Calculated properties

r²SCAN gives the vacancy-Si pair (v_As–Si_Ga) in zincblende gallium(III) arsenide (space group F-43m) (charge state 0, Cs symmetry) a mean bond length d_Si–As from the defect Si to its 3 nearest As atoms (64-atom host supercell, 1×1×1 k-mesh) of 2.459 angstrom and a net integrated spin magnetization of 0 μ_B.